Calculated properties

[HSE06 on r2SCAN geometries] amorphous InGaZnO4 of low density (5.53 g/cm³), Ga atom (bonded to 4 O; 3.92 Å from the defect) at interstitial H (charge +1; as a hydroxyl; nearest metals Ga at 2.4 Å, Ga at 2.5 Å, In at 2.7 Å, Ga at 2.8 Å and In at 3.5 Å) (remark: such values missed their lab check; a learned potential made the glass): nuclear quadrupole coupling constant C_Q of ⁷¹Ga = -22.3 MHz
[scalar-relativistic CCSD(T)] an isolated pair of neutral Nb and Lu atoms, lowest electronic state found, spin-unrestricted (remark: unlike r2SCAN's): number of excess majority-spin electrons at a distance of 1.4 Å = 2, number of excess majority-spin electrons at a distance of 1.5 Å = 2, number of excess majority-spin electrons at a distance of 1.6 Å = 2
[DFT-r2SCAN] Ti at the Σ7 (321)[-111] symmetric tilt grain boundary in bcc Mo, most energetically favourable site, 1 impurity atom per 0.93 nm²: minimum Ti-Mo distance from the solute = 2.74 angstrom, Bader charge of the titanium solute = 1.22 e, Voronoi volume of the Ti solute = 18.6 Å³
[rev-vdW-DF2] reaction Ir(EtCp)(chd)* → Ir(cyclo[C(CHCH3)CHCHCHCH])(chd)* + H* on Ir(211), chd: 1,3-cyclohexadiene (remark: this method missed its lab check; the saddle is mainly another motion than the bond's breaking): E_a from the adsorbed reactant = 0.31 eV, transition-state energy referenced to the vapour-phase reactant = -4.66 eV
[r2SCAN+rVV10 on rescaled PBEsol geometries] Rh (rhodium) [Fm-3m], (401) facet, vicinal to (100), no surface reconstruction (remark: not checked against measurements): E_surf = 3.2 J m⁻²
[PBEsol + harmonic transition-state theory on rescaled r2SCAN geometries and vibrations] Pt [Fm-3m], C migration by the interstitial mechanism, under 1 bar each of CH4 and H2, as if the solution stayed dilute and no compound formed (remark: the same calculation in r2SCAN missed its lab check on diffusivities; run without spin, though r2SCAN would give the crystal moments): base-10 logarithm of the permeability in atoms per meter per second at 100 °C = -24.7, base-10 logarithm of the permeability in atoms per meter per second at 400 °C = -1.2, base-10 logarithm of the permeability in atoms per meter per second at 800 °C = 9.9
[r2SCAN+rVV10] single W adatom on α-cristobalite SiO2(101) with 4.9 F per nm², before reaction with the surface (remark: this method missed its lab check; rests on an intact structure that is metastable against reacting with the surface): adsorption energy relative to the isolated gas-phase atom (positive = exothermic) = 0.26 eV
[PBE0-D3(BJ)//ωB97X-D3(BJ)] gas-phase dissociation Zr(CF3)(OMe)3 → Zr(OMe)3 + CF3 (remark: not checked against measurements): bond dissociation energy at 0 K = 3.08 eV
[r2SCAN+rVV10] a (111) superlattice of perovskite SrTiO3 and LaAlO3, 3 and 1 cation planes in turn, stress-free, space group P1 (remark: not checked against measurements): O weight at the valence band maximum (VBM) = 0.97, Ti weight at the conduction band minimum (CBM) = 0.89, O weight at the conduction band minimum (CBM) = 0.07
[ωB97M-V//ωB97X-D3(BJ)] gas-phase ion-pair formation e⁻ + Mg(NEt2)(OH) → Mg(NEt2)⁺ (rearranged) + OH⁻ + e⁻ (remark: not checked against measurements): thermodynamic threshold energy at 0 K = 9.54 eV
[scalar-relativistic r2SCAN] rhodium–cadmium neutral-atom pair in isolation, energetically most favorable electronic state identified: energy of the next electron configuration found above the lowest at 0.35 Å separation = 0.15 eV, energy of the next electron configuration found above the lowest at 0.4 Å separation = 0.36 eV, energy of the next electron configuration found above the lowest at 0.45 Å separation = 0.31 eV, energy of the next electron configuration found above the lowest at 0.5 Å separation = 0.90 eV, energy of the next electron configuration found above the lowest at 0.9 Å separation = 0.82 eV, energy of the next electron configuration found above the lowest at 1 Å separation = 0.38 eV
[ωB97M-V//ωB97X-D3(BJ)] gaseous PtO(CH3)2(cod), cod: 1,5-cyclooctadiene (remark: a species has a lower, rearranged form): singlet–triplet energy difference (triplet minus singlet) = 39.8 kJ mol⁻¹